| Crystal | Space group | System | Functional | Remark | Result |
|---|---|---|---|---|---|
| bare InAs(110) | - | surface In atom (bonded to H and 3 As; 0.1 Å below the adsorbate-free surface's top heavy atom) beside the adsorbed product of the step H2 → H* + H* (H2 dissociates at a bond to H), coverage 0.64 per nm² | HSE06 ΔSCF on r2SCAN+rVV10 geometries | its lab check passed, but had no case like this; its calibration, in a metal, may not carry over; the product may have lower forms | E<sub>B</sub>(In 3d5/2) (adsorbate-free surface E<sub>vac</sub> = 0, calibrated to one experimental line) 448.81 eV |
| SnSSe (Se-Sn-S from the bottom) on ZrSe<sub>2</sub> bilayer in AbC BcA stacking | - | sites lettered from the bottom, anions in capitals, strained to a common lattice | optB86b-vdW | not checked against measurements | VBM relative to the vacuum level above -6.091 eV; vacuum-aligned CBM (top-side vacuum reference) -5.814 eV |
| 4H-SiC | - | Mg<sub>Si</sub>-P<sub>C</sub>, 4H polytype, charge 0, Cs but nearly C3v symmetry, local vibrational mode: the 3rd highest of 4, mostly of atoms other than the defect's Mg, in a phonon gap | HSE06 at r2SCAN's lattice | its lab check passed, but had no case like this | ω<sub>harm</sub> 711 cm-1 |
| MoCl<sub>5</sub>* dissociation to MoCl<sub>4</sub>* + Cl* on Si/Mo(321) with 5.4 Si atoms/nm² | - | 1.11 nm² cell | optB88-vdW//rev-vdW-DF2 | the same calculation in rev-vdW-DF2 missed its lab check on clean surfaces' barriers; the clean surface was searched harder than the layer; the clean surface's value is doubtful | coverage-induced shift of the transition-state energy from its clean-surface value, both relative to the gas phase 2.77 eV |
| zincblende GaAs | F-43m | N<sub>As</sub>-S<sub>As</sub>, charge 0, spin 1/2, about Cs symmetry, nucleus: Ga with 1 N at 2.05 Å and 3 As at 2.48 to 2.51 Å, 3.38 Å from the atom with the most spin | PBEsol on HSE06 geometries | this charge is never the stable one; probably depends on the cell's size | atomic spin population (Voronoi partitioning) 0.035 electrons |
| wurtzite GaN | P63mc | interstitial Mo, charge +1, spin 1/2, about C3v symmetry, nucleus: N with 4 Ga at 1.93 to 2.07 Å and 1 Mo at 2.36 Å, 2.36 Å from the atom with the most spin, mean of 3 alike | r2SCAN on HSE06 geometries | in a test radical the isotropic part was over 25% off the all-electron value | isotropic ¹⁴N hfcc -3.95 MHz; axial part b of the ¹⁴N hyperfine interaction (A∥ = a<sub>iso</sub> + 2b) 0.59 MHz |
| wurtzite GaN with Zn on 37.5% of the cation sites and W on 12.5% of the cation sites | - | stress-free, one quasi-random Ga24Zn18W6N48 cell, lowest unconstrained path found for polarization reversal in 48 formula units | HSE06 on r2SCAN+rVV10 geometries | not checked against measurements; a structure has almost no gap, so the k-mesh may be too coarse | polarization switching barrier 56.8 meV per formula unit |
| Al(CH3)3 adsorbed on Al-terminated θ-CuAl2(001) precovered with 2.2 Me-amd per nm² | - | 1.83 nm² cell, Me-amd: N,N'-dimethylacetamidinate | RPBE//rev-vdW-DF2 | the same calculation in rev-vdW-DF2 missed its lab check on clean surfaces; the layer has a lower arrangement that the search missed | adsorption energy E<sub>ads</sub> (negative = bound) 0.49 eV |
| aminated monoclinic HfO<sub>2</sub>(001) bearing 3.8 μ-NH<sub>2</sub> and 3.8 μ-OH per nm² | - | band of the antisymmetric N-H stretch of NH2 bonded to two Hf (3 modes per cell) at the reacting site before the step N-H* + HfCl4 → N-HfCl3* + HCl, 1.1 nm² cell | rev-vdW-DF2 | - | mean bond length ⟨r⟩ of the stretching bonds 1.023 Å |
| VN | P-6m2 | Re migration by the interstitial mechanism | DFT-r2SCAN | - | Bader charge on Re at the saddle point 0.72 e; μ(Re) at the transition state 0 Bohr magnetons; saddle-point relaxation volume 25.3 Å^3; minimum Re-N distance at the transition state 1.84 Å; minimum Re-V distance at the transition state 2.10 Å |
| Nb<sub>5</sub>B<sub>6</sub> | Cmmm | with the a axis shorter than b | RPBE + Boltzmann transport | the same calculation in r2SCAN missed its lab check | λ<sub>a</sub> at 295 K, electron mean free path from (ρλ)_a/ρ<sub>ph</sub>,a 10.2 nm; b-axis electron mean free path at 295 K, ρλ/ρ<sub>ph</sub> 9.77 nm; c-axis electron mean free path at 295 K, ρλ/ρ<sub>ph</sub> 9.70 nm; current-weighted average electronic mean free path in the a direction at 295 K 10.9 nm; current-weighted electron mean free path along the b axis at 295 K 10.5 nm; electron mean free path along [001], weighted by contribution to the current, at 295 K 10.6 nm |
| Cu(111) (clean surface) | - | C atom (bonded to 3 H and C; one of 4 alike) of intact adsorbed Hf(NEtMe)4, coverage 0.67 per nm² | PBEsol ΔSCF on r2SCAN+rVV10 geometries | its lab check passed, but had no case like this; the hole is probably overscreened in this small cell; a charge-transfer final state, so the main line may lie higher | C 1s BE (vs. E<sub>F</sub>, one-point calibration to experiment) 285.62 eV |
| beta-Si<sub>3</sub>N<sub>4</sub> | - | Al<sub>Si</sub>-Hf<sub>Si</sub>, charge 0, spin 1/2, about Cs symmetry, nucleus: N with 1 Si at 1.72 Å, 1 Al at 1.86 Å and 1 Hf at 2.02 Å, with the most spin | r2SCAN on HSE06 geometries | - | ¹⁴N nuclear quadrupole coupling constant 4.48 MHz; atomic spin population (Voronoi partitioning) 0.622 electrons |
| gas-phase ion-pair formation e⁻ + Ti(C5Me5)H3 → Ti(C5Me5)H2⁺ + H⁻ + e⁻ | - | - | r2SCAN-D4//ωB97X-D3(BJ) | not checked against measurements | thermodynamic threshold energy at 0 K 8.13 eV |
| reaction Pt(MeCp)(CH3)3(g) + 9 HCOOH(g) → Pt(s) + 18 CO(g) + 17 H2(g) | - | - | RPBE//rev-vdW-DF2 | this method missed its lab check, putting depositions too far uphill | reaction energy (electronic) 18.97 eV; Δ<sub>r</sub>G at 200 °C, p<sub>i</sub> = 1 bar for every gas -1.36 eV; Δ<sub>r</sub>G at 300 °C, p<sub>i</sub> = 1 bar for every gas -4.71 eV; Δ<sub>r</sub>G at 400 °C, p<sub>i</sub> = 1 bar for every gas -8.09 eV |
| gaseous SiCl3(iPr-amd) | - | name: trichloro(N,N'-diisopropylacetamidinato)silane | binary-encounter-Bethe (BEB) theory on G0W0 levels//ωB97X-D3(BJ) | not checked against measurements | total EI cross section (70 eV) 39.7 Å²; total EI cross section (100 eV) 38.4 Å²; total EI cross section (200 eV) 30.0 Å²; total EI cross section (500 eV) 17.4 Å²; total EI cross section (1000 eV) 10.5 Å² |
| Ru | Fm-3m | under a constant hydrostatic pressure of 8 GPa, in tension along [100], other stresses relaxed, stress and strain counted from the hydrostatic state | DFT-r2SCAN | past the first instability in r2SCAN | relative change in volume ΔV/V<sub>0</sub> under 25% tensile strain 11.4 %; relative change in volume ΔV/V<sub>0</sub> under 27.5% tensile strain 12.6 %; relative change in volume ΔV/V<sub>0</sub> under 30% tensile strain 13.8 %; relative change in volume ΔV/V<sub>0</sub> under 32.5% tensile strain 14.8 % |
| the reaction H2* + F* → HF* + H* on Rh(111) precovered with 11.9 F per nm² | - | 1.01 nm² cell | RPBE//rev-vdW-DF2 | it binds differently on the clean surface | coverage-induced shift of the transition-state energy from its clean-surface value, both relative to the gas phase 2.04 eV |
| amorphous In-Ga-O with In:Ga = 1:5 | - | Ga atom (bonded to 4 O; 3.45 Å from the defect) at an O vacancy holding one H (charge -1; as H on metal; the missing O was bonded to 3 Ga; nearest metals Ga at 1.8 Å, Ga at 1.8 Å, Ga at 2.6 Å, Ga at 3.4 Å and Ga at 3.5 Å) | HSE06 on r2SCAN geometries | such values missed their lab check; a learned potential made the glass; metals trap two of the electrons, and in HSE06 such forms are almost never as stable as charge +1; includes a lasting rearrangement of the glass | gallium-71 quadrupolar coupling C_Q 29.7 MHz |
| gaseous CoCp(CO)(SMe2) | - | name: carbonyl(cyclopentadienyl)(dimethyl sulfide)cobalt | binary-encounter-Bethe (BEB) theory on G0W0 levels//ωB97X-D3(BJ) | not checked against measurements; a ground state's spin is unsure | total electron-impact ionization cross section at the peak 30.2 Å²; electron energy at the ionization cross section maximum 80 eV |
| a-In–Ga–Zn–O with cation ratio In:Ga:Zn = 2:1:3 | - | O atom (bonded to 1 In, 1 Ga and 2 Zn; 3.24 Å from the defect) at an O vacancy (charge 0; the missing O was bonded to 2 In and 1 Zn; nearest metals In at 1.7 Å, In at 2.2 Å, Zn at 2.4 Å, In at 3.0 Å and In at 3.1 Å) | LAK on r2SCAN geometries | such values missed their lab check; a learned potential made the glass; the sign means little, as η is near 1 | ¹⁷O quadrupole coupling C_Q (eQV_zz/h) -2.02 MHz |
| amorphous In-Ga-O with In:Ga = 2:1 | - | O atom (bonded to 1 In and 2 Ga; to 2 In and 2 Ga without the defect; 2.90 Å from the defect) at an O vacancy (charge +2; the missing O was bonded to 2 In and 1 Ga; nearest metals In at 2.2 Å, In at 2.2 Å, Ga at 2.9 Å, In at 3.1 Å and Ga at 3.2 Å) | DFT-r2SCAN | such values missed their lab check; a learned potential made the glass; the sign means little, as η is near 1 | ¹⁷O quadrupole coupling C_Q (eQV_zz/h) 5.17 MHz; asymmetry parameter of the nuclear quadrupole interaction 0.91 |
| one H<sub>2</sub>O molecule on free-standing graphene with a hexavacancy formed by removing one six-membered ring | - | dissociated and chemisorbed | HSE06-D3(BJ) on r2SCAN+rVV10 geometries | one such state, which may not be the lowest | magnitude of the strongest oppositely oriented atomic moment, PAW-sphere integration 0.56 Bohr magnetons; magnitude of the largest atomic moment in its PAW sphere 0.56 Bohr magnetons |
| N<sub>2</sub> adsorbed on an Ir(111) slab already carrying 2.5 Me-amd per nm² | - | 1.61 nm² cell, Me-amd: N,N'-dimethylacetamidinate | r2SCAN+rVV10//rev-vdW-DF2 | the same calculation in rev-vdW-DF2 missed its lab check on clean surfaces | adsorption energy E<sub>ads</sub> (negative = bound) -0.72 eV |